{"compound": "AuRbI6", "space_group": "#2", "method": "r2SCAN+rVV10", "gap slope with pressure [meV/GPa]": -152, "calculated gap slope with log volume [eV]": 1.45, "calculated least direct gap slope with log volume [eV]": 1.08, "hydrostatic bulk modulus [GPa]": 9.5}